the gas-phase reaction [SrMe2]2 → 2 SrMe2 by a collision-limit estimate on ωB97M(2)//PBE0-D3(BJ) (remark: not checked against measurements) => upper-limit estimate of log10(k_∞ / s⁻¹) at T = 200 °C -6.5, upper-limit estimate of log10(k_∞ / s⁻¹) at T = 300 °C -2.1, upper-limit estimate of log10(k_∞ / s⁻¹) at T = 400 °C 0.9
gas-phase reaction SiEt3 → SiEt2 + Et by a collision-limit estimate on CCSD(T)//PBE0-D3(BJ) (remark: not checked against measurements) => upper-limit estimate of log10(k_∞ / s⁻¹) at T = 200 °C -7.3, upper-limit estimate of log10(k_∞ / s⁻¹) at T = 300 °C -2.6, upper-limit estimate of log10(k_∞ / s⁻¹) at T = 400 °C 0.7
gas-phase reaction Ti(SiH3)Cl3 → Ti(SiH3)Cl2 + Cl by a collision-limit estimate on ωB97M(2)//PBE0-D3(BJ) (remark: not checked against measurements) => upper-limit estimate of log10(k_∞ / s⁻¹) at T = 200 °C -28.9, upper-limit estimate of log10(k_∞ / s⁻¹) at T = 300 °C -20.7, upper-limit estimate of log10(k_∞ / s⁻¹) at T = 400 °C -15.0
gas-phase reaction GeH2(PMe3) → GeH2 + PMe3 by a collision-limit estimate on PBE0-D3(BJ) (remark: not checked against measurements) => upper-limit estimate of log10(k_∞ / s⁻¹) at T = 200 °C -0.4, upper-limit estimate of log10(k_∞ / s⁻¹) at T = 300 °C 2.6, upper-limit estimate of log10(k_∞ / s⁻¹) at T = 400 °C 4.7
the gas-phase reaction BH3(NCMe) → BH3 + MeCN, NCMe: acetonitrile by a collision-limit estimate on ωB97M(2)//PBE0-D3(BJ) (remark: not checked against measurements) => upper-limit estimate of log10(k_∞ / s⁻¹) at T = 200 °C 8.1, upper-limit estimate of log10(k_∞ / s⁻¹) at T = 300 °C 9.6, upper-limit estimate of log10(k_∞ / s⁻¹) at T = 400 °C 10.7
gas-phase reaction GeH3(OiPr) → GeH3 + OiPr by a collision-limit estimate on PBE0-D3(BJ) (remark: not checked against measurements) => upper-limit estimate of log10(k_∞ / s⁻¹) at T = 200 °C -20.0, upper-limit estimate of log10(k_∞ / s⁻¹) at T = 300 °C -13.3, upper-limit estimate of log10(k_∞ / s⁻¹) at T = 400 °C -8.6
gas-phase reaction AlBr3(OMe2) → AlBr3 + Me2O by a collision-limit estimate on r2SCAN-D4//PBE0-D3(BJ) (remark: not checked against measurements) => upper-limit estimate of log10(k_∞ / s⁻¹) at T = 200 °C 4.2, upper-limit estimate of log10(k_∞ / s⁻¹) at T = 300 °C 6.6, upper-limit estimate of log10(k_∞ / s⁻¹) at T = 400 °C 8.3
gas-phase reaction GeCl2(NH2)2 → GeCl2(NH2) + NH2 by a collision-limit estimate on ωB97M(2)//PBE0-D3(BJ) (remark: not checked against measurements) => upper-limit estimate of log10(k_∞ / s⁻¹) at T = 200 °C -21.6, upper-limit estimate of log10(k_∞ / s⁻¹) at T = 300 °C -14.6, upper-limit estimate of log10(k_∞ / s⁻¹) at T = 400 °C -9.7